Task: estimate the DFT (PBEsol) result for Co2Pd3 [C2/m].
Answer: mean bond length between the Pd site and its 12 nearest neighbours 2.655 Å

Q: What does DFT (r2SCAN) give for monoclinic Au₄AgPd [C2/m, no. 12]?
A: The mean bond length between the Pd site and its 12 nearest neighbours is 2.885 Å.

Q: What does DFT (r2SCAN) give for Pd5Al2 [C2/c]?
A: The mean bond length between the Pd site and its 12 nearest neighbours is 2.782 Å.

Task: estimate the DFT (PBEsol) result for monoclinic Fe₃Pd₂Pt₄Ni₃ [P2/m, no. 10].
Answer: mean bond length between the Pd site and its 12 nearest neighbours 2.647 Å

Q: What does DFT (PBEsol) give for CoFe8Pd3 [P2/m]?
A: The mean bond length between the Pd site and its 12 nearest neighbours is 2.588 Å.

Q: What does DFT (PBEsol) give for monoclinic MnCoPd₂ [C2/m, no. 12]?
A: The mean bond length between the Pd site and its 12 nearest neighbours is 2.672 Å.

Task: estimate the DFT (PBEsol) result for monoclinic Mn₃Pd₁₁ [C2/m, no. 12].
Answer: mean bond length between the Pd site and its 12 nearest neighbours 2.733 Å